Se3SnTe5W3 (Pm) by PBE+D3(BJ) => N(E) within ~0.4 eV of EF 0.431 states/eV per atom